Sc3ZrN3 in #217 | r²SCAN | current spin polarization (I_maj − I_min)/(I_maj + I_min) 0.00 % | ħω_p (minimum over directions) 1.97 eV | plasma frequency maximized over polarization directions 1.97 eV | ρλ 33.6 10⁻¹⁶ Ω m² | ρλ figure of merit along the optimum axis 33.6 10⁻¹⁶ Ω m² | (ρλ)_max (worst axis) 33.6 10⁻¹⁶ Ω m²
Y4MgAg3 in #229 | r²SCAN+rVV10 | current spin polarization (I_maj − I_min)/(I_maj + I_min) 0.00 % | rms group velocity of electrons at the Fermi energy 3.45 10⁵ m/s | ħω_p (minimum over directions) 3.14 eV | ρλ 19.9 10⁻¹⁶ Ω m² | ρλ figure of merit along the optimum axis 19.9 10⁻¹⁶ Ω m² | (ρλ)_max (worst axis) 19.9 10⁻¹⁶ Ω m²
MgInS2 in #227 | r²SCAN | current spin polarization (I_maj − I_min)/(I_maj + I_min) 0.00 % | ħω_p (minimum over directions) 3.60 eV | plasma frequency maximized over polarization directions 3.60 eV | ρλ 20.8 10⁻¹⁶ Ω m² | ρλ figure of merit along the optimum axis 20.8 10⁻¹⁶ Ω m² | (ρλ)_max (worst axis) 20.8 10⁻¹⁶ Ω m²
TaNbN2 in #174 | r²SCAN | current spin polarization (I_maj − I_min)/(I_maj + I_min) 0.00 % | ħω_p (minimum over directions) 2.79 eV | plasma frequency maximized over polarization directions 2.95 eV | ρλ 39.7 10⁻¹⁶ Ω m² | ρλ figure of merit along the optimum axis 35.5 10⁻¹⁶ Ω m² | (ρλ)_max (worst axis) 42.2 10⁻¹⁶ Ω m²
Y2ZrB6 in P6/mmm | r²SCAN | current spin polarization (I_maj − I_min)/(I_maj + I_min) 0.00 % | ħω_p (minimum over directions) 4.61 eV | plasma frequency maximized over polarization directions 5.04 eV | ρλ 13.6 10⁻¹⁶ Ω m² | ρλ figure of merit along the optimum axis 12.4 10⁻¹⁶ Ω m² | (ρλ)_max (worst axis) 16.7 10⁻¹⁶ Ω m²
RhGe2 in Fm-3m | r²SCAN | current spin polarization (I_maj − I_min)/(I_maj + I_min) 0.00 % | ħω_p (minimum over directions) 6.33 eV | plasma frequency maximized over polarization directions 6.33 eV | ρλ 10.6 10⁻¹⁶ Ω m² | ρλ figure of merit along the optimum axis 10.6 10⁻¹⁶ Ω m² | (ρλ)_max (worst axis) 10.6 10⁻¹⁶ Ω m²
D019 Ti3In | r²SCAN | current spin polarization (I_maj − I_min)/(I_maj + I_min) 0.00 % | ħω_p (minimum over directions) 1.87 eV | plasma frequency maximized over polarization directions 2.70 eV | ρλ 24.6 10⁻¹⁶ Ω m² | ρλ figure of merit along the optimum axis 16.7 10⁻¹⁶ Ω m² | (ρλ)_max (worst axis) 32.3 10⁻¹⁶ Ω m²
CrB-type scandium monosilicide in #63 | r²SCAN | current spin polarization (I_maj − I_min)/(I_maj + I_min) 0.00 % | ħω_p (minimum over directions) 2.37 eV | plasma frequency maximized over polarization directions 5.92 eV | ρλ 14.9 10⁻¹⁶ Ω m² | ρλ figure of merit along the optimum axis 7.0 10⁻¹⁶ Ω m² | (ρλ)_max (worst axis) 41.7 10⁻¹⁶ Ω m²
MgCdIn2 in #216 | r²SCAN+rVV10 | current spin polarization (I_maj − I_min)/(I_maj + I_min) 0.00 % | rms group velocity of electrons at the Fermi energy 13.88 10⁵ m/s | ħω_p (minimum over directions) 9.08 eV | ρλ 8.9 10⁻¹⁶ Ω m² | ρλ figure of merit along the optimum axis 8.9 10⁻¹⁶ Ω m² | (ρλ)_max (worst axis) 8.9 10⁻¹⁶ Ω m²
WC-type tungsten mononitride | r²SCAN | current spin polarization (I_maj − I_min)/(I_maj + I_min) 0.00 % | ħω_p (minimum over directions) 8.43 eV | plasma frequency maximized over polarization directions 8.79 eV | ρλ 5.2 10⁻¹⁶ Ω m² | ρλ figure of merit along the optimum axis 5.1 10⁻¹⁶ Ω m² | (ρλ)_max (worst axis) 5.3 10⁻¹⁶ Ω m²
Ta2Te3 in #12 | r²SCAN | current spin polarization (I_maj − I_min)/(I_maj + I_min) 0.00 % | ħω_p (minimum over directions) 1.37 eV | largest principal component of the r2SCAN plasma frequency tensor 2.06 eV | ρλ 45.1 10⁻¹⁶ Ω m² | ρλ figure of merit along the optimum axis 33.2 10⁻¹⁶ Ω m² | (ρλ)_max (worst axis) 68.1 10⁻¹⁶ Ω m²
B19 WIr | r²SCAN | current spin polarization (I_maj − I_min)/(I_maj + I_min) 0.00 % | ħω_p (minimum over directions) 6.26 eV | plasma frequency maximized over polarization directions 7.01 eV | ρλ 7.7 10⁻¹⁶ Ω m² | ρλ figure of merit along the optimum axis 6.8 10⁻¹⁶ Ω m² | (ρλ)_max (worst axis) 9.1 10⁻¹⁶ Ω m²
Tm11S14 in #2 | r²SCAN | current spin polarization (I_maj − I_min)/(I_maj + I_min) 0.00 % | ħω_p (minimum over directions) 3.07 eV | plasma frequency maximized over polarization directions 3.61 eV | ρλ 26.3 10⁻¹⁶ Ω m² | ρλ figure of merit along the optimum axis 23.5 10⁻¹⁶ Ω m² | (ρλ)_max (worst axis) 31.3 10⁻¹⁶ Ω m²
Cu3AsS2 in #44 | r²SCAN | current spin polarization (I_maj − I_min)/(I_maj + I_min) 0.00 % | ħω_p (minimum over directions) 3.36 eV | plasma frequency maximized over polarization directions 4.88 eV | ρλ 13.2 10⁻¹⁶ Ω m² | ρλ figure of merit along the optimum axis 9.2 10⁻¹⁶ Ω m² | (ρλ)_max (worst axis) 18.0 10⁻¹⁶ Ω m²
Ta2NbB2 in #65 | r²SCAN | current spin polarization (I_maj − I_min)/(I_maj + I_min) 0.00 % | ħω_p (minimum over directions) 4.13 eV | plasma frequency maximized over polarization directions 5.39 eV | ρλ 15.5 10⁻¹⁶ Ω m² | ρλ figure of merit along the optimum axis 11.7 10⁻¹⁶ Ω m² | (ρλ)_max (worst axis) 18.6 10⁻¹⁶ Ω m²
YRhSi2 in Cmcm | r²SCAN+rVV10 | current spin polarization (I_maj − I_min)/(I_maj + I_min) 0.00 % | rms group velocity of electrons at the Fermi energy 6.57 10⁵ m/s | ħω_p (minimum over directions) 2.95 eV | ρλ 13.0 10⁻¹⁶ Ω m² | ρλ figure of merit along the optimum axis 8.6 10⁻¹⁶ Ω m² | (ρλ)_max (worst axis) 34.2 10⁻¹⁶ Ω m²
B2 LuIr in #221 | r²SCAN | current spin polarization (I_maj − I_min)/(I_maj + I_min) 0.00 % | ħω_p (minimum over directions) 3.96 eV | plasma frequency maximized over polarization directions 3.96 eV | ρλ 19.8 10⁻¹⁶ Ω m² | ρλ figure of merit along the optimum axis 19.8 10⁻¹⁶ Ω m² | (ρλ)_max (worst axis) 19.8 10⁻¹⁶ Ω m²
Cu3Sn in #221 | r²SCAN+rVV10 | current spin polarization (I_maj − I_min)/(I_maj + I_min) 0.00 % | rms group velocity of electrons at the Fermi energy 11.80 10⁵ m/s | ħω_p (minimum over directions) 8.42 eV | ρλ 8.4 10⁻¹⁶ Ω m² | ρλ figure of merit along the optimum axis 8.4 10⁻¹⁶ Ω m² | (ρλ)_max (worst axis) 8.4 10⁻¹⁶ Ω m²
Cu4CdSn in P63mc | r²SCAN | current spin polarization (I_maj − I_min)/(I_maj + I_min) 0.00 % | ħω_p (minimum over directions) 4.94 eV | plasma frequency maximized over polarization directions 6.10 eV | ρλ 15.6 10⁻¹⁶ Ω m² | ρλ figure of merit along the optimum axis 12.1 10⁻¹⁶ Ω m² | (ρλ)_max (worst axis) 18.3 10⁻¹⁶ Ω m²
Ti3NiPd2O in Fd-3m | r²SCAN | current spin polarization (I_maj − I_min)/(I_maj + I_min) 0.00 % | ħω_p (minimum over directions) 2.50 eV | plasma frequency maximized over polarization directions 2.50 eV | ρλ 18.2 10⁻¹⁶ Ω m² | ρλ figure of merit along the optimum axis 18.2 10⁻¹⁶ Ω m² | (ρλ)_max (worst axis) 18.2 10⁻¹⁶ Ω m²
Nb5O8F7 in C2/m | r²SCAN+rVV10 | current spin polarization (I_maj − I_min)/(I_maj + I_min) 7 % | rms group velocity of electrons at the Fermi energy 4.04 10⁵ m/s | ħω_p (minimum over directions) 2.22 eV | ρλ 26.1 10⁻¹⁶ Ω m² | ρλ figure of merit along the optimum axis 19.9 10⁻¹⁶ Ω m² | (ρλ)_max (worst axis) 39.2 10⁻¹⁶ Ω m²
In3Se4 in #166 | r²SCAN+rVV10 | current spin polarization (I_maj − I_min)/(I_maj + I_min) 0.00 % | rms group velocity of electrons at the Fermi energy 8.81 10⁵ m/s | ħω_p (minimum over directions) 1.21 eV | ρλ 38.4 10⁻¹⁶ Ω m² | ρλ figure of merit along the optimum axis 26.8 10⁻¹⁶ Ω m² | (ρλ)_max (worst axis) 276.8 10⁻¹⁶ Ω m²
PbTe3 in #123 | r²SCAN+rVV10 | current spin polarization (I_maj − I_min)/(I_maj + I_min) 0.00 % | rms group velocity of electrons at the Fermi energy 14.39 10⁵ m/s | ħω_p (minimum over directions) 7.27 eV | ρλ 13.7 10⁻¹⁶ Ω m² | ρλ figure of merit along the optimum axis 13.3 10⁻¹⁶ Ω m² | (ρλ)_max (worst axis) 13.8 10⁻¹⁶ Ω m²
KAu11Ga20 in #164 | r²SCAN+rVV10 | current spin polarization (I_maj − I_min)/(I_maj + I_min) 0.00 % | rms group velocity of electrons at the Fermi energy 8.37 10⁵ m/s | ħω_p (minimum over directions) 0.88 eV | ρλ 18.6 10⁻¹⁶ Ω m² | ρλ figure of merit along the optimum axis 12.6 10⁻¹⁶ Ω m² | (ρλ)_max (worst axis) 415.9 10⁻¹⁶ Ω m²